## Ti diffusion along the coincidence interface of Ru(0001) with Al-terminated α-Al2O3(0001), periodic interface cell with 3:1 surface cells, 30° between the lattices, Al2O3 strain -1.6% × -1.6%
RPBE results
remark: the same calculation in r2SCAN missed its lab check; an idealized interface; the cell's two interfaces act on each other across the thin layer
[2-1-10] diffusion activation energy, migration plus any defect formation: 2.88 eV
[01-10] diffusion activation energy, migration plus any defect formation: 2.88 eV
minimum activation energy over directions, referenced to bulk diffusion: -1.85 eV
effective boundary activation energy with segregation, Qgb + E_seg, minus the bulk activation energy (lowest-Q direction): -3.12 eV

## bare (111)-oriented Cu, band of the bend of CH bonded to two C and Cu (mixed with the bend of CH bonded to two C and Ru; the 6th highest in wavenumber of 8 such; one mode per cell) at the reacting site after the step RuCp2 → Ru(C5H5)* + C5H5*, supercell cross-section 0.9 nm²
PBEsol results
remark: not checked against measurements; the product may have lower forms
infrared intensity per cell for polarization perpendicular to the surface: 0.1 km/mol

## one Ar atom on free-standing graphene with a divacancy whose 4 rim atoms each carry one H, physisorbed configuration
r2SCAN+rVV10 results
absolute height relative to the sheet midplane: 2.82 Å
lateral distance from the defect center: 1.91 Å
AIM atomic charge q(Ar): 0.00 e
minimum Ar(guest)–C(sheet) distance: 3.48 Å
minimum Ar(guest)–H(sheet) distance: 3.17 Å
maximum atomic displacement Δr_max within the membrane: 0.01 Å

## hydroxylated monoclinic ZrO2(-111), with 4.5 bridging OH per nm², O atom (bonded to C, and to Zr of the surface) of intact adsorbed dicobalt hexacarbonyl tert-butylacetylene, coverage 0.75 per nm²
r2SCAN ΔSCF on r2SCAN+rVV10 geometries results
remark: not checked against measurements; at best metastable, as a reacted form is lower; less sure, as electrons probably drifted into a level that the hole pulls down
core-level O 1s binding-energy shift (relative to O bonded to C in gaseous CCTBA): -0.68 eV
final-state (screening) part of the O 1s shift (relative to O bonded to C in gaseous CCTBA): -1.03 eV

## inward diffusion of N at the C49-TiSi2(021) surface terminated by Si, axes a < c < b, the most weakly bound atom of an adsorbed layer of 4.9 N atoms/nm² (4 per cell), with the others left on the surface, from its most stable site up to 2.37 Å deep to that 2.37 to 4.73 Å deep
RPBE on rescaled rev-vdW-DF2 geometries results
remark: not checked against measurements; the real surface would probably be partly covered by its own adatoms
overall ΔE‡ (no ZPE correction): 2.55 eV

## solid Cr(C5H5)(allyl)(CO)2, crystalline molecular solid, P21/c, 8 formula units per primitive unit cell, crystallographic disorder removed in the model
r2SCAN+rVV10//rev-vdW-DF2 results
remark: the same calculation in rev-vdW-DF2 missed its lab check on differences between like compounds; melting and decomposition are ignored
decimal logarithm of the saturated vapour pressure in Pa at 25 °C: -0.9
decimal logarithm of the saturated vapour pressure in Pa at 75 °C: 1.4
decimal logarithm of the saturated vapour pressure in Pa at 125 °C: 3.1
sublimation point at 1 Torr: 368 K

## beta-Ga2O3 (C2/m), vacancy-Mg pair (v(Ga)–Mg(Ga)), first Ga site 4-coordinate by O, mean 1.84 Å, second Ga site 6-coordinate by O, mean 2.00 Å, spin-only moments 2 μB (charge -2) and 1 μB (charge -3), charge -3 in a higher-lying local minimum
HISS results
remark: the pair isn't bound at some charges; the host also self-traps holes; its two charges lie on unlike sites; such values missed their lab check
Eem^vert (h⁺ capture, initial q = -3): 1.91 eV
vertical absorption energy for exciting a valence band electron to the defect at charge -2: 4.74 eV

## Co (P63/mmc), under uniaxial tension along [10-10], all other stress components relaxed
PBEsol results
remark: past the first instability in PBEsol
relative change in volume ΔV/V0 under 27.5% tensile strain: 12.9 %
relative change in volume ΔV/V0 under 30% tensile strain: 13.7 %

## substitutional nitrogen (N_O) near the interface in an amorphous HfO2-on-In2O3 stack, both layers amorphous, d_int = 0.6 Å (in a-In2O3, from interface #1)
r2SCAN results
remark: one site in one model; one charge is only metastable; the glass itself may hold the carrier; includes a wider rearrangement of the stack; the same calculation in HSE06 missed its lab check
(+4/+3) charge transition level above the a-In2O3 VBM: 1.42 eV
(+3/+2) charge transition level above the a-In2O3 VBM: 1.15 eV
(+2/+1) charge transition level above the a-In2O3 VBM: 1.76 eV
(+2/-1) charge transition level above the a-In2O3 VBM: 1.42 eV

## bixbyite In2O3, H-F pair (H(i)–F(i)), M_tot = 1 μ_B at q = +1, M_tot = 0 μ_B at q = 0
DD-r2SCAN results
remark: from an extrapolated curve; such values missed their lab check
E_rel (q = +1, from the q = 0 geometry): 0.83 eV
Huang–Rhys factor in charge state +1, starting from the geometry of charge state 0: 29

## wurtzite ZnO, Os-for-Zn substitution, M_tot = 1 μ_B at q = +3, M_tot = 0 μ_B at q = +2
HSE06 results
remark: such energies were too low in their lab check
vertical transition energy for radiative electron capture, initial charge state +3: 0.68 eV
vertical optical transition energy for electron ionization at q = +2: 2.39 eV
Eem^vert (h⁺ capture, initial q = +2): 0.16 eV
vertical absorption energy for exciting a valence band electron to the defect at charge +3: 1.86 eV

## bare β-Si3N4(10-10) slab, etch step SF6(g) → F (on 1 Si) + SF5 (near the surface, with no covalent bond to it), with the surface's N-Si and N-Si parted (SF6 breaking its S-F bond), supercell cross-section 1.32 nm²
RPBE//r2SCAN+rVV10 results
remark: not checked against measurements
reactant adsorption energy (negative if bound): 0.15 eV
ΔE_rxn from isolated reactants to product: -2.47 eV

## added chlorine atom in amorphous W64B20N16, in one cell, at the highest saddle of the easiest endless path, with nearby atoms W 2.22, W 2.27, W 2.28, W 2.42, W 2.62 Å away, without zero-point energy
RPBE on rescaled r2SCAN geometries results
remark: not checked against measurements; for H in metallic glasses such barriers are mostly above the measured ones; a learned potential made the glass
permeability activation energy EΦ per atom referenced to Cl2(g): 4.84 eV

## amorphous In-Ga oxide (In:Ga = 1:2), O atom (neighbours Ga at 1.81 Å (which has 4 O), Ga at 1.83 Å (4 O), Ga at 2.04 Å (4 O); 2.42 Å from the defect) at an O vacancy holding two H (charge 0; as two H on metals; the missing O was bonded to 1 In and 2 Ga; nearest metals Ga at 2.0 Å, Ga at 2.2 Å, In at 2.3 Å, Ga at 2.8 Å and Ga at 3.5 Å)
r2SCAN ΔSCF results
remark: not checked against measurements; a learned potential made the glass
core-electron binding energy shift ΔCEBE of O 1s from the O mean in the defect-free film: 0.06 eV

## Hf0.5Zr0.5O2:Mg (Pca2₁, 6.25% cation-site substitution, 3.12% of O sites vacant for charge balance), -2% biaxial strain relative to the polar phase's (111) plane, lowest-energy orientation for this phase, one Hf15Zr15Mg2O62 SQS cell
r2SCAN+rVV10 results
mean net Bader charge of Mg: 1.77 e
mean net Bader charge of Hf: 2.72 e
mean net Bader charge of Zr: 2.68 e
mean net Bader charge of O: -1.36 e

## O vacancy with added F near the amorphous La2O3/amorphous SiO2 interface, d_int = 0.3 Å (in a-SiO2, from interface #1)
r2SCAN results
remark: one site in one model; includes a wider rearrangement of the stack; its depth differs with its charge; not checked against measurements
detachment energy of fluorine as a free atom when the Fermi level lies at the conduction band edge of amorphous La2O3: 6.48 eV

## hydroxylated anatase TiO2(001), with 4.7 terminal OH per nm², N atom (bonded to H and 2 C, and to Ti of the surface) of intact adsorbed HNMe2, coverage 0.78 per nm²
r2SCAN+rVV10 results
remark: the real surface's full reconstruction is left out; at best metastable, as a reacted form is lower
d(N–H): 1.02 Å
d(N–C): 1.47 Å
length of the N-Ti bond to the substrate: 2.26 Å
height above the topmost non-hydrogen atom of the adsorbate-free surface: 0.6 Å

## amorphous In-Ga-Zn-O (In:Ga:Zn = 1:4:1), O atom (bonded to 1 In, 1 Ga and 1 Zn; 3.44 Å from the defect) at an O vacancy holding one H (charge +1; as H on metal; the missing O was bonded to 2 Ga; nearest metals Ga at 1.8 Å, Ga at 2.4 Å, Zn at 2.7 Å, Ga at 2.9 Å and Zn at 3.0 Å)
r2SCAN results
remark: such values missed their lab check; a learned potential made the glass
¹⁷O NMR quadrupolar coupling parameter C_Q: 5.90 MHz
asymmetry parameter of the nuclear quadrupole interaction: 0.49

## regular Si–O bond near the interface between amorphous SiO2 and amorphous Al2O3 on top of it, 0.4 Å into the amorphous Al2O3 from interface 1, total charge 0, reaction: among the atoms of Si-O + a free H atom, a step that breaks Al-O, Al-O and Al-O and forms Al-O and O-H
r2SCAN results
remark: one path at one site in one model; a more direct path may be much lower; only H's modes are counted, with one too many at the saddle; not checked against measurements
ZPE correction to the forward barrier (H): 0.081 eV
ΔE_ZPE‡ (forward, D): 0.057 eV
zero-point vibrational energy correction to the reverse activation barrier, ordinary hydrogen (¹H): -0.168 eV
ZPE correction to the reverse activation energy (D): -0.119 eV
reaction ZPE change, products minus reactants, with ¹H: 0.249 eV
zero-point vibrational energy (ZPVE) correction to the energy of reaction, deuterium case: 0.176 eV

## HfZrO4 (Pc), H-Ti pair (H(i)–Ti(Hf)), polar orthorhombic phase, Hf and Zr in alternate (001) planes, charge -2, spin 1/2, about C1 symmetry, nucleus: O with 1 Ti at 2.13 Å, 2 Zr at 2.14 to 2.25 Å and 1 Hf at 2.23 Å, 2.13 Å from the atom with the most spin
DD-PBE0 on HSE06 geometries results
¹⁷O isotropic hyperfine coupling constant: 2.75 MHz
¹⁷O anisotropic hfi parameter (A∥ − a)/2: -1.84 MHz
nuclear quadrupole coupling constant of ¹⁷O: -0.77 MHz
∫(ρ↑ − ρ↓) dV over the atom's Voronoi cell: 0.015 electrons

## gas-phase silylation reaction SiH2I2 + Si2Cl6 → SiHI2SiCl3 + SiHCl3
ωB97X-D3(BJ) results
r(Si–H) of the reacting bond in the first reactant: 1.48 Å
Si-H Mayer BO (reacting bond, reactant 1): 0.94
Hirshfeld charge of Si in the first reactant: 0.24 e
Si–Si distance of the second reactant's reacting bond: 2.31 Å
order of the reacting silicon-silicon bond in the second reactant from Mayer analysis: 0.90
second reactant's Hirshfeld charge on the reaction-site silicon atom: 0.24 e

## TiN(111) with a full NH adlayer extending the nitrogen sublattice, C atom (in C7H13N2Ti; bonded to 3 H and N; one of 2 alike) of the adsorbed product of the step N-Ti(C5H5)(NMe2)2* + NH3 → N-Ti(C5H5)(NH2)(NMe2)* + HNMe2 (earlier: TiCp(NMe2)3 binds at N-H and loses NMe2 as HNMe2), coverage = 1.08/nm2
r2SCAN on r2SCAN+rVV10 geometries results
remark: an idealized termination; the product may have lower forms
atoms-in-molecules (AIM) charge on C in the ground state: 0.36 e
initial-state ΔBE(C 1s) range across like atoms (max − min): 0.11 eV

## product complex of the gas-phase protolysis Rh(MeCp)(chd) + CH3OH → Rh(CH3O)(chd) + MeCpH, singlet; MeCpH: 1-methylcyclopentadiene, chd: 1,3-cyclohexadiene
ωB97X-D3(BJ) results
r(H–C) for the bond made in the reaction: 1.10 Å
H–C Mayer BO (bond made in the reaction): 0.92

## MnCl2 (bulk) (R-3m), etch reaction MnCl2(s) + 2 H2(g) → MnH2(g) + 2 HCl(g)
r2SCAN+rVV10 results
overall reaction energy per atom removed: 6.01 eV

## amorphous In-Ga-Zn-O (In:Ga:Zn = 2:1:2), O atom (bonded to 1 Ga and 2 Zn; 3.20 Å from the defect) at interstitial H (charge -1; as a hydroxyl; nearest metals Zn at 2.3 Å, Zn at 2.4 Å, In at 2.4 Å, Zn at 2.5 Å and Ga at 3.3 Å)
LAK on r2SCAN geometries results
remark: such values missed their lab check; a learned potential made the glass; it may ionize in a larger cell; metals trap two of the electrons, and in HSE06 such forms are almost never as stable as charge +1
¹⁷O NMR quadrupolar coupling parameter C_Q: 4.42 MHz

## gas-phase oxidative addition Rh(EtCp) + SiHCl3 → RhH(SiCl3)(EtCp)
ωB97X-D3(BJ) results
remark: an atom bridges the metal and another atom in the product
Hirshfeld partial charge on Rh in the reaction product: 0.18 e

## non-crystalline Ga-Zn oxide of metal composition Ga:Zn = 5:1, O atom (neighbours Ga at 1.84 Å (which has 4 O), Ga at 1.87 Å (4 O), Ga at 1.93 Å (5 O)), no defects, quench #2, broadening = 1 eV, energy calibrated to expt. ZnO peak
r2SCAN with a full core hole results
remark: such values missed their lab check; a learned potential made the glass
oxygen K-edge photoabsorption onset (defined by σ reaching 0.25 Mb): 532.80 eV
center of gravity of the O K-edge absorption from 528 to 548 eV: 539.12 eV
O K-edge XAS peak position (1st of 3 peaks): 535.5 eV
absorption peak position E_peak at the O K edge (peak 2 of 3): 540.8 eV
O K-edge absorption peak energy (3rd of 3 peaks): 544.4 eV

## a free-standing (101) film of 6 cation layers cut from anatase (I41/amd) TiO2, 2×1 cell, bare, doped with 1 Sr for Ti and 1 O vacancy per 39 Å² cell, dopants in the second cation layer
r2SCAN+rVV10 results
remark: not checked against measurements
average ECN of Sr: 6.4
mean strontium bond length ⟨d⟩: 2.558 Å
average net Bader charge per Sr atom: 1.67 e
shortest Sr–vacancy distance d(Sr–V_O): 0.62 Å
mean change of the bond vectors well away from the dopants: 0.01 Å

## CH3CH2O adsorbate on Ru(0001) with a preadsorbed chd density of 1.9 nm⁻², 1.59 nm² cell, chd: 1,3-cyclohexadiene
r2SCAN+rVV10//rev-vdW-DF2 results
remark: the same calculation in rev-vdW-DF2 missed its lab check on clean surfaces
formation energy E_f with respect to gaseous CH4, H2O and H2: 0.95 eV

## tetragonal Hf0.5Zr0.5O2:La,Ta (P42/nmc, 6.25% La and 6.25% Ta relative to all cations), +2% biaxial strain relative to the polar phase's (001) plane, lowest-energy orientation for this phase, one Hf14Zr14La2Ta2O64 SQS cell
r2SCAN+rVV10 results
remark: this method missed its lab check; the tetragonal cell is distorted, and is tetragonal only on average
average clamped static dielectric constant: 19.8
static εzz at fixed strain, z along the film normal and the fourfold axis normal to z: 21.6
ε_min^S (static, smallest principal value): 14.4
middle principal static relative permittivity at fixed strain: 22.2
largest principal static relative permittivity ε^S: 22.7

## aqueous conversion of [Ru(C6H5O7)(OH)(H2O)2] (octahedral, triplet, ligand bound by 1 alcohol O and 2 carboxyl O, protonated at carboxyl O) to [Ru(C6H6O7)(OH)2(H2O)] (trigonal bipyramidal, singlet, ligand bound by 1 alcohol O and 1 carboxyl O, protonated at carboxyl O ×2), balanced by liquid water; ligand, in any protonation state: citrate
r2SCAN-D4/SMD//B3LYP-D4 with no outer waters results
remark: not checked against measurements
standard Gibbs energy change (ΔG°, 25 °C): 38.7 kJ/mol

## zinc-blende GaAs, Te-As pair (Te(As)–As(Ga)), charge +1, atom: Ga with 3 As at 2.43 to 2.44 Å and 1 Te at 2.64 Å, 2.6 Å from the defect
PBEsol ΔSCF on r2SCAN geometries results
remark: such values missed their lab check, which had only other elements; one k-point can split like atoms by about 0.3 eV
Ga 2p core-electron binding energy shift (ΔCEBE) relative to the pristine lattice: 0.27 eV